DFT results

wurtzite gallium(III) nitride [P63mc], Fe_i defect, q = +2, S = 2, approx. Cs point group by DD-PBE0 on HSE06 geometries -> total spin population on the Fe atoms 3.36 electrons, total spin population on the Ga atoms 0.06 electrons, total spin population on the N atoms 0.58 electrons
monoclinic HfO2 [P21/c], Fe on Hf's site, charge +1, spin 5/2, about C1 symmetry by HSE06 -> total spin population on the Fe atoms 3.70 electrons, total spin population on the Hf atoms 0.00 electrons, total spin population on the O atoms 1.30 electrons
zinc-blende SiGe, Fe_i defect, an ordered alloy, charge 0, spin 1, about Td symmetry by PBEsol on HSE06 geometries -> total spin population on the Fe atoms 1.96 electrons, total spin population on the Ge atoms -0.09 electrons, total spin population on the Si atoms 0.14 electrons
beta-silicon nitride, Fe_Si defect, q = 0, S = 2, approx. Cs point group by DD-PBE0 on HSE06 geometries (remark: the ground state is unsure) -> total spin population on the Fe atoms 3.50 electrons, total spin population on the N atoms 0.39 electrons, total spin population on the Si atoms 0.11 electrons
low quartz (silicon dioxide), Fe_Si defect, +1 charge state, S = 3/2, symmetry close to C2 by HSE06 -> total spin population on the Fe atoms 2.64 electrons, total spin population on the O atoms 0.31 electrons, total spin population on the Si atoms 0.04 electrons